Simulation summary

| formula | space group | system | theory | remark | result | expt. |
|---|---|---|---|---|---|---|
| Al4NPAs2 | Cm | - | r2SCAN+rVV10 | - | directionally averaged hole effective mass (harmonic mean) 0.372 m0 | - |
| Ga3Al3As5Sb | Cm | -1% biaxial strain in the (001) plane | r2SCAN meta-GGA | - | directionally averaged hole effective mass (harmonic mean) 0.201 m0; E_strain 2.528 meV per atom; average in-plane stress (tensile positive) -1.672 GPa | - |
| In2Hf2O7 | Fd-3m | at 6 GPa | DFT (PBEsol) | doubtful: the gap is so narrow that the bands may be inverted | directionally averaged hole effective mass (harmonic mean) 1.237 m0 | - |
| Bi2Te2S | - | sheet, +3.6% uniaxial strain along a shortest lattice vector | PW91 | - | directionally averaged hole effective mass (harmonic mean) 0.255 m0 | - |
| ZrGeSi2O8 | P3 | at 2 GPa | DFT (PBE) | doubtful | directionally averaged hole effective mass (harmonic mean) 2.722 m0 | - |
| HgCd2Zn2S5 | R3m | - | DFT (PBEsol) | - | directionally averaged hole effective mass (harmonic mean) 0.261 m0 | - |
| Li2TaNbO6 | R3 | +4.5% shear strain between [1-100] and [11-20] | DFT (PBE) | - | directionally averaged hole effective mass (harmonic mean) 1.908 m0 | - |
| MgIr2O4 | Fd-3m | +3% biaxial strain in the (001) plane, other dimensions held | mBJ | doubtful | directionally averaged hole effective mass (harmonic mean) 6.438 m0 | - |
| Pb2HfTiO6 | Pmm2 | - | TPSS | doubtful | directionally averaged hole effective mass (harmonic mean) 0.539 m0 | - |
| SiO2 | Pna21 | - | DFT (PBE) | doubtful | directionally averaged hole effective mass (harmonic mean) 2.325 m0 | - |
| CsAu3Se2 | P-3m1 | - | DFT (PBE) | - | directionally averaged hole effective mass (harmonic mean) 0.646 m0 | - |
| LiLaMo2O8 | I-4 | at 8 GPa | LAK | doubtful | directionally averaged hole effective mass (harmonic mean) 1.992 m0 | - |
| Ti4Pt3NiGe4 | R3m | +3% biaxial strain in the (0001) plane | DFT (PBEsol) | - | directionally averaged hole effective mass (harmonic mean) 0.697 m0; E_strain 26.25 meV per atom; average in-plane stress (tensile positive) 8.241 GPa | - |
| GaCu2InO4 | C2/m | - | DFT (PBEsol) | doubtful | directionally averaged hole effective mass (harmonic mean) 2.829 m0 | - |
| SrPbSn2O6 | P4/mmm | - | DFT (PBE) | doubtful | directionally averaged hole effective mass (harmonic mean) 1.887 m0 | - |
| NaLiTaNbO6 | R3 | - | DFT (PBEsol) | doubtful | directionally averaged hole effective mass (harmonic mean) 2.215 m0 | - |
| Ag4FCl3 | P4/mmm | -1% biaxial strain in the (110) plane | DFT (PBEsol) | - | directionally averaged hole effective mass (harmonic mean) 0.657 m0; E_strain 1.024 meV per atom; average in-plane stress (tensile positive) -0.792 GPa | - |
| YAlO3 | Imma | - | DFT-LDA | - | directionally averaged hole effective mass (harmonic mean) 0.991 m0; Hill shear modulus 110.5 GPa; VRH Young's modulus 282.2 GPa; Poisson's ratio νH in the Hill approximation 0.277; isotropic aggregate VP 8.006 km s⁻¹ | YAlO3 (perovskite structure, Pnma): longitudinal speed of sound = 8.12 km/s (polycrystal) |
| rock-salt SrSe | - | +3% biaxial strain in the (001) plane | WC | - | directionally averaged hole effective mass (harmonic mean) 0.414 m0 | - |
| SnPt2S2Te3Se | - | sheet, +2.4% uniaxial strain along a shortest lattice vector, other dimensions held | r2SCAN+rVV10 | doubtful | directionally averaged hole effective mass (harmonic mean) 0.864 m0 | - |
| AgCuCl2 | P3m1 | - | GFN1-xTB (tight binding) | doubtful | directionally averaged hole effective mass (harmonic mean) 3.674 m0 | - |
| CdZn4Se5 | R3m | -0.5% biaxial strain in the (0001) plane | WC | - | directionally averaged hole effective mass (harmonic mean) 0.311 m0 | - |
| Ge2ZrTiO6 | P4mm | - | LAK | - | directionally averaged hole effective mass (harmonic mean) 0.666 m0 | - |
| BaPbTi2O6 | Pmm2 | -1% uniaxial strain along [001] | DFT (PBEsol) | doubtful | directionally averaged hole effective mass (harmonic mean) 0.884 m0 | - |
| TiSiO4 | Cmmm | +1% biaxial strain in the (001) plane, other dimensions held | r2SCAN meta-GGA | - | directionally averaged hole effective mass (harmonic mean) 1.891 m0; E_strain 3.137 meV per atom; average in-plane stress (tensile positive) 5.365 GPa | - |
| Ge2SSe | - | sheet | DFT (PBE) | - | directionally averaged hole effective mass (harmonic mean) 0.175 m0 | - |
| CdSn5S6 | Pm | +0.75% biaxial strain in the (010) plane | DFT-LDA | - | directionally averaged hole effective mass (harmonic mean) 0.358 m0 | - |
| TiSn2Si3O12 | P2 | -1% biaxial strain in the (100) plane | r2SCAN meta-GGA | doubtful | directionally averaged hole effective mass (harmonic mean) 5.870 m0 | - |
| TiSiC2 | P63mc | - | r2SCAN meta-GGA | - | directionally averaged hole effective mass (harmonic mean) 0.822 m0 | - |
| Sr3Hf2ZrO9 | P4/mmm | +3% biaxial strain in the (001) plane, other dimensions held | r2SCAN meta-GGA | doubtful | directionally averaged hole effective mass (harmonic mean) 1.335 m0 | - |
| SrSi6N8 | Imm2 | - | r2SCAN meta-GGA | - | directionally averaged hole effective mass (harmonic mean) 1.506 m0 | - |
| α-NaAlO2 | - | +1% uniaxial strain along [1-100] | DFT (PBEsol) | doubtful | directionally averaged hole effective mass (harmonic mean) 2.138 m0 | - |